Calculated properties

Within DFT (r2SCAN), a Ga atom (bonded to 4 O; 3.63 Å from the defect) at interstitial H (charge -1; as H on metal; nearest metals Ga at 1.5 Å, Ga at 2.5 Å, Zn at 2.8 Å, Ga at 3.3 Å and Ga at 3.4 Å) in low-density non-crystalline InGaZnO4 (mass density 5.53 g/cm³) (remark: such values missed their lab check; a learned potential made the glass; usually not the lowest form at this charge; includes a lasting rearrangement of the glass) is found to have a quadrupole coupling C_Q of ⁷¹Ga of 8.0 MHz and a field-gradient asymmetry η of 0.61.